First-principles data

[r²SCAN] Ga vacancy near the interface of Al2O3 on GaN(0001), in GaN, 3.4 Å from interface 1 (GaN (0001), Ga face, against Al2O3), 4 N neighbours (remark: one site in one model; the defect moves or rebonds away from this site; includes a wider rearrangement of the stack; not converged with the cell's size; the same calculation in HSE06 missed its lab check): Et − Ev (+3/+2), GaN = 0.88 eV, Et − Ev (+2/-3), GaN = 1.28 eV
[HSE06] V_N near the interface of coherently strained Al0.25Ga0.75N on GaN(0001), 4.1 Å into the Al0.25Ga0.75N from interface 2, the N face, (000-1), of GaN against Al0.25Ga0.75N, at a site bonded to 1 Al + 3 Ga (remark: one site in one model; a metastable level; this method missed its lab check): Et − Ev (+3/+2), GaN = 0.47 eV, energy from the +3/+2 defect transition level up to the GaN CBM = 2.75 eV, Et − Ev (+3/+2), Al0.25Ga0.75N = 0.71 eV, energy from the +3/+2 defect transition level up to the Al0.25Ga0.75N CBM = 3.00 eV, Et − Ev (+2/+1), GaN = 0.37 eV, energy from the +2/+1 defect transition level up to the GaN CBM = 2.84 eV
[HISS] interstitial H near the SiO2/GaN interfaces on both polar faces, 5.0 Å into GaN, measured from its Ga-face (0001) junction with SiO2 (interface 1), N coordination 1 at defect charge +1, Ga coordination 3 at defect charge -1 (remark: one site in one model; a metastable level in HSE06; the same calculation in HSE06 missed its lab check): Et − Ev (0/-1), GaN = 2.33 eV
[HISS] vacant N site near the interface of Si3N4 on both polar faces of GaN, 1.4 Å into amorphous Si3N4 from interface 2 (N face, (000-1), of GaN), site bonded to 3 Si (remark: one site in one model; a metastable level in HSE06; not converged with the cell's size; the same calculation in HSE06 missed its lab check): Et − Ev (0/-1), GaN = 2.58 eV
[r²SCAN] a Ga dangling bond (backed by three N) with added Cl near the interface of Al2SiO5 on GaN(0001), 0.8 Å into the GaN from interface 1, the Ga face, (0001), of GaN against Al2SiO5 (remark: one site in one model; one charge is only metastable; a lower structure may be missing; the passivant also bonds to other atoms; includes a wider rearrangement of the stack; the same calculation in HSE06 missed its lab check): Et − Ev (+2/0), GaN = -0.05 eV, Et − Ev (+1/0), GaN = -0.38 eV
[HSE06] near-interfacial oxygen vacancy in the HfO2/GaN(0001) system, 2.5 Å into amorphous HfO2 from interface 1 (Ga face, (0001), of GaN), site bonded to 3 Hf (remark: one site in one model; a metastable level; the defect moves or rebonds away from this site; this method missed its lab check): Et − Ev (+1/0), GaN = 2.87 eV, energy from the +1/0 defect transition level up to the GaN CBM = 0.34 eV, thermodynamic charge-state transition energy (+1/0) measured from the valence band top of amorphous HfO2 = 3.80 eV, thermodynamic transition level (+1/0), energy below the conduction band minimum of amorphous HfO2 = 1.76 eV